First-principles data

* KCaF$_{3}$ (potassium calcium trifluoride) in Pnma: r2SCAN formation energy -3.73 eV/atom